DFT results

Q: What does WC give for Co3Pd in No. 12?
A: The net spin moment is 1.36 Bohr magnetons per atom.

Task: estimate the DFT (LDA) result for YSc2N3 in No. 164.
Answer: heat of formation -2.16 eV atom⁻¹

Task: estimate the DFT (r2SCAN) result for Al3PAs2 in No. 156 ((0001) in-plane biaxial strain of +1%).
Answer: calculated direct gap Eg,dir 2.590 eV

Q: What does SevenNet-l3i5 (machine-learned potential) give for ordered In0.2Al0.8P in No. 160?
A: The modulus of rigidity (Hill average) is 38.28 GPa, the Young's modulus (Voigt–Reuss–Hill average) is 98.03 GPa, the C11 is 131.7 GPa, the C12 is 47.49 GPa, the C13 is 39.51 GPa and the C33 is 153.6 GPa.